Computed values

[DFT (r2SCAN)] MgNiPt2 (space group I4/mmm): CIELAB lightness = 81, a* = 1, b* value = 0.00, C* value in CIELAB color space = 1
[DFT (r2SCAN)] Au4CuGa3Sr2 (space group P-4m2): CIELAB lightness = 86, a* = -1, b* value = 4, C* value in CIELAB color space = 4
[DFT (r2SCAN)] As2Pd2Sr (space group I4/mmm): CIELAB lightness = 74, a* = -1, b* value = 10, C* value in CIELAB color space = 10
[DFT (r2SCAN)] MgZr2Ir5B2 (space group P4/mbm): CIELAB lightness = 78, a* = -1, b* value = 3, C* value in CIELAB color space = 3
[DFT (r2SCAN)] NbSiY (space group P4/nmm): CIELAB lightness = 76, a* = 0.00, b* value = -5, C* value in CIELAB color space = 5
[DFT (r2SCAN)] F12RbTl4 (space group Im-3m): CIELAB lightness = 4, a* = 21, b* value = -14, C* value in CIELAB color space = 25
[DFT (r2SCAN)] GaSb2Zr5 (space group I4/mcm): CIELAB lightness = 73, a* = 2, b* value = 4, C* value in CIELAB color space = 4
[DFT (r2SCAN)] GeSi2Ta5 (space group I4/mcm): CIELAB lightness = 77, a* = 0.00, b* value = 5, C* value in CIELAB color space = 5
[DFT (r2SCAN)] AlGeSc (space group Cmcm): CIELAB lightness = 78, a* = 0.00, b* value = 2, C* value in CIELAB color space = 2
[DFT (r2SCAN)] AgGe3La2Zn4 (space group P-4m2): CIELAB lightness = 79, a* = 0.00, b* value = 0.00, C* value in CIELAB color space = 1
[DFT (r2SCAN)] Ir2RuSc3 (space group P-3m1): CIELAB lightness = 74, a* = 7, b* value = 13, C* value in CIELAB color space = 14
[DFT (r2SCAN)] Ag3Ga5La2 (space group Ibam): CIELAB lightness = 78, a* = 0.00, b* value = 3, C* value in CIELAB color space = 3
[DFT (r2SCAN)] ordered MgHf0.5Zr0.5 (space group P4mm): CIELAB lightness = 83, a* = 0.00, b* value = 1, C* value in CIELAB color space = 1
[DFT (r2SCAN)] La2Rh5Sb2 (space group P4/mmm): CIELAB lightness = 77, a* = 2, b* value = 3, C* value in CIELAB color space = 4
[DFT (r2SCAN)] Ag9Hf (space group C2/m): CIELAB lightness = 84, a* = 1, b* value = 0.00, C* value in CIELAB color space = 1
[DFT (r2SCAN)] Ba2Pd4CuGa3 (space group P-4m2): CIELAB lightness = 80, a* = 1, b* value = 12, C* value in CIELAB color space = 12
[DFT (r2SCAN)] Y-124 (Y124): CIELAB lightness = 57, a* = 4, b* value = 6, C* value in CIELAB color space = 7
[DFT (r2SCAN)] Ga3Ge2Y3 (space group Cmcm): CIELAB lightness = 76, a* = 1, b* value = 1, C* value in CIELAB color space = 1
[DFT (r2SCAN)] Cu3Pd2Sr (space group P6/mmm): CIELAB lightness = 77, a* = 3, b* value = 4, C* value in CIELAB color space = 5
[DFT (r2SCAN)] iridium monoboride (IrB) (space group P4/nmm): CIELAB lightness = 81, a* = 1, b* value = 2, C* value in CIELAB color space = 2
[DFT (r2SCAN)] P4RhSi4 (space group P1): CIELAB lightness = 63, a* = -3, b* value = -13, C* value in CIELAB color space = 13
[DFT (r2SCAN)] CaGaP (space group Pnma): CIELAB lightness = 71, a* = -5, b* value = 0.00, C* value in CIELAB color space = 5
[DFT (r2SCAN)] Hf3Zr3Sn2 (space group Pmmm): CIELAB lightness = 75, a* = 4, b* value = -3, C* value in CIELAB color space = 5
[DFT (r2SCAN)] Ni4Zn (space group R-3m): CIELAB lightness = 86, a* = -1, b* value = 3, C* value in CIELAB color space = 3
[DFT (r2SCAN)] TiNiRhSn (space group I-4m2): CIELAB lightness = 76, a* = 0.00, b* value = -1, C* value in CIELAB color space = 1
[DFT (r2SCAN)] Cu5Y6Zn (space group Cmmm): CIELAB lightness = 69, a* = 2, b* value = 4, C* value in CIELAB color space = 4
[DFT (r2SCAN)] Pd5Sc2Sn (space group Pbam): CIELAB lightness = 77, a* = 0.00, b* value = -1, C* value in CIELAB color space = 1
[DFT (r2SCAN)] AuPdSr (space group C2/m): CIELAB lightness = 73, a* = 0.00, b* value = 3, C* value in CIELAB color space = 3
[DFT (r2SCAN)] AgC2La2 (space group C2/c): CIELAB lightness = 74, a* = -2, b* value = 18, C* value in CIELAB color space = 18
[DFT (r2SCAN)] klockmannite cupric selenide (space group P6_3/mmc): CIELAB lightness = 63, a* = -13, b* value = 16, C* value in CIELAB color space = 21
[DFT (r2SCAN)] AuLa2NRu (space group P4/mmm): CIELAB lightness = 81, a* = -2, b* value = 10, C* value in CIELAB color space = 10
[DFT (r2SCAN)] La6Pd13Zn4 (space group Im-3m): CIELAB lightness = 75, a* = 3, b* value = 5, C* value in CIELAB color space = 6